Simulation summary

When a rearranged form of bare C54-TiSi2(001), after adsorbing 23.0 H per nm² (surface unit cell of 1.57 nm²) is calculated with r2SCAN+rVV10 (remark: a rebuilt layer, which a real surface needn't reach; from a provisional projection), the mean H-Si ICOHP (added H bonded to 1 Si and 1 Ti) is -4.49 eV, the mean H-Si bond order ICOBI (added H bonded to 1 Si and 1 Ti) is 0.58, the mean H-Ti ICOHP (added H bonded to 1 Si and 1 Ti) is -1.41 eV and the mean H-Ti bond order ICOBI (added H bonded to 1 Si and 1 Ti) is 0.23.